DFT results

Calculations on an Al substitutional on B (site 1 of 2) in Ga$_{3}$B$_{4}$P$_{7}$ in I$\bar{4}$m2 (doped with 12.5% aluminum) with vdW-DF3-opt2 yield a calculated largest energy gap near the Fermi level of 0.358 eV and a calculated ε(lowest unoccupied) − ε(highest occupied) of 0.358 eV.
With r2SCAN, we obtain for a neutral Ti vacancy in CdTiO3 in Pmc21 (40-atom cell) an average displacement of first-nearest-neighbor atoms away from the defect site of 0.155 Å and a maximum change in position of a host atom of 0.400 Å.
Calculations on a (100)-oriented surface of TaNbSn in I4mm (7.0 Å thin film) with r2SCAN yield an average nearest-neighbor distance of 2.759 Å, a slab thickness between the outermost nuclei of 5.694 Å and a minimum interatomic distance of 2.681 Å.
Calculations on a (100)-oriented surface of KLiCu$_{2}$Cl$_{4}$ in I222 (12.7 Å thin film) with PBEsol yield an electron affinity of 3.17 eV.
Calculations on neutral Ag on the Mg site in Ca$_{4}$MgAg$_{3}$ in P4/mmm (32-atom supercell) with r2SCAN yield a DOS near E$_{F}$ (about ±0.4 eV) of 0.689 states/eV per atom.
With HSE06, we obtain for WAlO4 in Cmmm a DOS near E$_{F}$ (about ±0.4 eV) of 0.062 states/eV per atom.
Calculations on PtPd$_{3}$Te$_{5}$Se$_{3}$ in P1 with PET-MAD-S 1.6 (machine-learned potential) (remark: doubtful: it includes the strain energy of another functional's geometry) yield an energy relative to the composition-weighted average of PtPd$_{3}$Te$_{8}$ and PtPd$_{3}$Se$_{8}$ in their C2/m forms of 0.818 meV per atom.
Calculations on a (001)-oriented surface of CeTeCl in P4/nmm (8.1 Å thin film) with r2SCAN yield a magnetic moment of 0.33 μB per atom.